First-principles data

compound	symmetry	theory	remark	result
ScAgSe2	No. 166	r²SCAN+rVV10	the crystal is unstable	ΔE for Se(s) release 0.09 eV per atom
InKSe2	No. 140	r²SCAN+rVV10	-	ΔE for Se(s) release 1.54 eV per atom; mass fraction released as Se in the first step 25.3 %
LiSr4AsSe3	P3m1	r²SCAN	the crystal is unstable	ΔE for Se(s) release 4.67 eV per atom
YKSe2	No. 166	r²SCAN+rVV10	-	ΔE for Se(s) release 4.12 eV per atom; mass fraction released as Se in the first step 55.2 %